Within r2SCAN+rVV10, the reaction Mo(C6H6)(C6H6·H)* + H2 → Mo(C6H6·H)(H2)* + C6H6 (with the co-reactant's H-H bond parted) on methylated amorphous SiO2 (a model of SiOCH), with 2.8 Si-CH3 and 1.4 OH per nm², carrying the product of O-H* + Mo(C6H6)2 → O-Mo(C6H6)(C6H6·H)* (1.45 nm² cell) (remark: one patch of a glass that a learned potential made; the slab may have a lower form) is found to have a Bader charge on the reacting Mo atom in the transition state of 1.53 e.

The reaction [C4H9S]* + MoCl5 → Cl* + [C4H9S]MoCl4 at a full inhibitor layer of butanethiol (bound by BuSH → C4H9S* + ½ H2; 5.6 per nm²), less one molecule per cell, on bare Cu(110) (1.08 nm² cell, gas at 10 Pa) was studied in transition-state theory on r2SCAN+rVV10 (remark: not checked against measurements; from a constrained structure, not a true saddle; the adsorbed precursor is ionized, so this holds only at about one per cell; the top may be a constrained point on the way into the layer; with estimated vibrations), where its log10 of the first-order pre-exponential factor for reaction of the adsorbed species in s⁻¹ at 400 °C equals 12.2 and its log10 of the forward rate constant from the adsorbed state (s⁻¹) at 400 °C equals 9.5.